First-principles data

| Formula | Symmetry | Functional | Volumetric mass density [g/cm^3] | Average nearest-neighbor distance ⟨dNN⟩ [Å] | Average distance from S to its 4 nearest neighbors [Å] | Average distance from O to its 4 nearest neighbors [Å] |
|---|---|---|---|---|---|---|
| Cd₂SO | No. 115 | r²SCAN | 5.531 | 2.311 | 2.514 | 2.244 |